Simulation summary

[MS2] WMo (space group Cmmm) (remark: doubtful: it includes the strain energy of another functional's geometry): heat of formation = 0.0 eV/atom
[vdW-DF-C09] BaReO3 (space group P63mc): heat of formation = -2.3 eV/atom
[PBE+D3(BJ)] MgSn3O4 (space group P4mm): heat of formation = -1.6 eV/atom
[PBE] Ru4SiPd (space group P-6m2): heat of formation = 0.2 eV/atom
[r2SCAN] FeS (space group P63mc) (remark: doubtful: it includes the strain energy of another functional's geometry): heat of formation = -0.1 eV/atom [expt.: FeS (phase not stated): formation enthalpy -22.8 kcal/mol, or -0.494 eV/atom (298 K)]
[PBE] ZrHfO4 (space group P2/c): heat of formation = -3.4 eV/atom
[rev-vdW-DF2] HfSiCSn (space group Pmm2): heat of formation = 0.4 eV/atom
[LDA] PtAg2Cu3 (space group P4mm): heat of formation = 0.0 eV/atom
[PBEsol] Lu2O3 (space group R-3c) (remark: doubtful: it includes the strain energy of another functional's geometry): heat of formation = -3.6 eV/atom [expt.: Lu2O3 (Ia-3): formation enthalpy -1880 kJ/mol, or -3.897 eV/atom]
[r2SCAN] NiBi2SnO6 (space group R3) (remark: doubtful: it includes the strain energy of another functional's geometry): heat of formation = -1.5 eV/atom
[PBE] SmAuGa3 (space group I-4m2): heat of formation = -0.6 eV/atom
[PET-OMat-S+D3(BJ) (machine-learned potential)] C3Si3N8 (space group R3): heat of formation = -0.3 eV/atom
[r2SCAN+rVV10] Ba3ZrHf2O9 (space group P4/mmm) (remark: doubtful: it includes the strain energy of another functional's geometry): heat of formation = -3.8 eV/atom
[SevenNet-0 (machine-learned potential)] InGa2AlSb4 (space group Cm): heat of formation = -0.1 eV/atom
[PBE] Ga5As2Sb3 (space group R3m): heat of formation = -0.2 eV/atom
[PBE] HfV3O8 (space group P-4m2): heat of formation = -2.6 eV/atom
[PBE] GeSi3O8 (space group Fmm2) (remark: doubtful: it includes the strain energy of another functional's geometry): heat of formation = -2.5 eV/atom
[r2SCAN] In6Se (space group R-3m): heat of formation = -0.1 eV/atom
[optB88-vdW] Pt2Mo2Se5Te3 (space group P3m1) (remark: doubtful: it includes the strain energy of another functional's geometry): heat of formation = -0.1 eV/atom
[PBE] Cd3Hg3P4 (space group P-42m): heat of formation = 0.3 eV/atom
[r2SCAN] BeO (space group F-43m): heat of formation = -3.0 eV/atom [expt.: BeO (P63mc): formation enthalpy -611 kJ/mol (298 K)]
[r2SCAN] CoP (space group P-6m2): heat of formation = -0.3 eV/atom [expt.: CoP (Pnma): formation enthalpy -35 kcal/mol (298 K)]
[r2SCAN+D3(BJ)] Ta2WMoS8 (space group Cm): heat of formation = -1.1 eV/atom
[MACE-MPA-0 (machine-learned potential)] CrP (space group P63/mmc): heat of formation = -0.5 eV/atom [expt.: CrP (Pnma): formation enthalpy -106.7 kJ/mol (298 K, relative to red phosphorus)]
[r2SCAN] Ba2PTaO6 (space group P4/mmm): heat of formation = -2.7 eV/atom
[PET-MAD-S 1.6 (machine-learned potential)] Os4Hg3Si3 (space group C2/m): heat of formation = 0.2 eV/atom
[PBEsol] Ni4GeSi3 (space group R3): heat of formation = -0.4 eV/atom
[PBEsol] GeO2 (space group C2221) (remark: doubtful: it includes the strain energy of another functional's geometry): heat of formation = -1.7 eV/atom [expt.: GeO2 (phase not stated): formation enthalpy -558 kJ/mol (298 K)]
[PBEsol] Ti2CoAl (space group P4/mmm): heat of formation = -0.3 eV/atom
[BLYP] RbScTiO4 (space group I4mm): heat of formation = -2.9 eV/atom
[WC] InGa3N4 (space group Pm-3m) (remark: doubtful: it includes the strain energy of another functional's geometry): heat of formation = 0.0 eV/atom
[optB88-vdW] HfNbGe2O8 (space group I-4m2) (remark: doubtful: it includes the strain energy of another functional's geometry): heat of formation = -2.5 eV/atom